Computed values

Al on Si's site next to a vacancy of Si in 4H-SiC [P63mc] (on the hexagonal site of Si and the quasi-cubic site of Si, net spin 2 μB at charge -1 and 3 μB at charge -2) was studied in DD-r2SCAN (remark: the same atoms are lower as another defect; the spin is unsure; may be a broken-symmetry spin state; the pair isn't bound at some charges; such values missed their lab check), where its vertical emission energy if radiative (electron capture at charge -1) equals 1.37 eV, its vertical photoionization energy (electron release from charge -2) equals 1.85 eV, its vertical emission energy if radiative (hole capture at charge -2) equals 1.65 eV and its vertical photoionization energy (hole release from charge -1) equals 2.13 eV.

Within r²SCAN, a Zn vacancy neighboring Mg substituting for Zn in InGaZnO4 [P2/m] (with its cations ordered, net spin 1 μB at charge +1 and 0 μB at charge 0) (remark: one charge is never the lowest (negative U); the spin is unsure; such energies were too low in their lab check) is found to have a vertical emission energy if radiative (electron capture at charge +1) of 0.17 eV and a vertical photoionization energy (hole release from charge +1) of 1.62 eV.

Within DD-r2SCAN, an interstitial H atom neighboring Mg substituting for Si in beta-Si3N4 (net spin 1 μB at charge 0 and 0 μB at charge -1, in a metastable form at charge 0) (remark: such values missed their lab check) is found to have a vertical emission energy if radiative (electron capture at charge 0) of 4.94 eV and a vertical photoionization energy (hole release from charge 0) of 2.01 eV.

Within DD-r2SCAN, Cl on O's site in cubic Y2O3 [Ia-3] (net spin 1 μB at charge 0 and 2 μB at charge -1) (remark: the host also self-traps holes; such values missed their lab check) is found to have a vertical emission energy if radiative (hole capture at charge -1) of 4.49 eV.

Within HISS, Os on Al's site in wurtzite AlN [P63mc] (net spin 2 μB at charge +3 and 1 μB at charge +2) (remark: such values missed their lab check) is found to have a vertical emission energy if radiative (electron capture at charge +3) of 5.08 eV, a vertical photoionization energy (electron release from charge +2) of 6.62 eV and a vertical photoionization energy (hole release from charge +3) of 1.54 eV.

Cu substituting for Si in sinoite (Si2N2O) (net spin 1 μB at charge -2 and 0 μB at charge -3) was studied in HISS (remark: such values missed their lab check), where its vertical emission energy if radiative (electron capture at charge -2) equals 0.44 eV, its vertical photoionization energy (electron release from charge -3) equals 2.09 eV, its vertical emission energy if radiative (hole capture at charge -3) equals 5.34 eV and its vertical photoionization energy (hole release from charge -2) equals 6.99 eV.

Within r²SCAN, O substituting for N neighboring Li substituting for Ga in GaN (net spin 2 μB at charge +1 and 1 μB at charge 0) (remark: one charge would lose its carrier to a band; such energies were too low in their lab check) is found to have a vertical emission energy if radiative (electron capture at charge +1) of 2.20 eV and a vertical photoionization energy (hole release from charge +1) of 0.17 eV.

Within DD-r2SCAN, vanadium substituting for Ga in beta-Ga2O3 (on the Ga site with 6 O neighbours at a mean 2.00 Å, net spin 0 μB at charge +2 and 1 μB at charge +1, in a metastable form at charge +2) (remark: such values missed their lab check) is found to have a vertical emission energy if radiative (electron capture at charge +2) of 2.81 eV and a vertical photoionization energy (electron release from charge +1) of 5.34 eV.

C on O's site next to La on Hf's site in monoclinic HfO2 [P21/c] (on the O site with 3 Hf neighbours at a mean 2.08 Å, net spin 1 μB at charge +2 and 2 μB at charge +1, in a metastable form at charge +2) was studied in r²SCAN (remark: it has rearranged away from the named sites; one charge is never the lowest (negative U); such energies were too low in their lab check), where its vertical emission energy if radiative (electron capture at charge +2) equals 1.59 eV and its vertical photoionization energy (electron release from charge +1) equals 4.22 eV.

Within HSE, substitutional Pt neighboring substitutional N in Si (net spin 0 μB at charge +1 and 1 μB at charge 0) (remark: one charge is never the lowest (negative U); such energies were too low in their lab check) is found to have a vertical emission energy if radiative (electron capture at charge +1) of 0.48 eV, a vertical photoionization energy (electron release from charge 0) of 0.72 eV, a vertical emission energy if radiative (hole capture at charge 0) of 0.42 eV and a vertical photoionization energy (hole release from charge +1) of 0.66 eV.

Substitutional In neighboring substitutional In in Ge (net spin 1 μB at charge -1 and 0 μB at charge -2) was studied in HISS (remark: the pair isn't bound at some charges; such values missed their lab check), where its vertical emission energy if radiative (electron capture at charge -1) equals 0.14 eV, its vertical photoionization energy (electron release from charge -2) equals 0.49 eV, its vertical emission energy if radiative (hole capture at charge -2) equals 0.58 eV and its vertical photoionization energy (hole release from charge -1) equals 0.92 eV.

Within HISS, an O vacancy neighboring Sc substituting for Hf in ordered Hf0.5Zr0.5O2 [Pc] (on the O site with 2 Hf + 2 Zr neighbours at a mean 2.19 Å, net spin 0 μB at charge -1 and 1 μB at charge -2) (remark: the pair isn't bound at some charges; the host also self-traps holes; such values missed their lab check) is found to have a vertical emission energy if radiative (hole capture at charge -2) of 5.18 eV.

Within HSE, substitutional O neighboring substitutional Be in C [Fd-3m] (net spin 1 μB at charge +1 and 0 μB at charge 0) (remark: such energies were too low in their lab check) is found to have a vertical emission energy if radiative (electron capture at charge +1) of 4.57 eV, a vertical photoionization energy (electron release from charge 0) of 5.20 eV, a vertical emission energy if radiative (hole capture at charge 0) of 0.10 eV and a vertical photoionization energy (hole release from charge +1) of 0.72 eV.

Within r²SCAN, C substituting for O in hexagonal La2O3 [P-3m1] (net spin 0 μB at charge +6 and 1 μB at charge +5, in a metastable form at charge +5) (remark: it has rearranged away from the named sites; one charge is never the lowest (negative U); an unsure charge correction; the host also self-traps holes; such energies were too low in their lab check) is found to have a vertical emission energy if radiative (hole capture at charge +5) of 1.32 eV and a vertical photoionization energy (hole release from charge +6) of 3.38 eV.

Within HISS, a Zn vacancy neighboring Ag substituting for Zn in ZnO (net spin 2 μB at charge +1 and 1 μB at charge 0) (remark: the spin is unsure; a lower electronic state was found; such values missed their lab check) is found to have a vertical emission energy if radiative (electron capture at charge +1) of 1.62 eV and a vertical photoionization energy (hole release from charge +1) of 1.84 eV.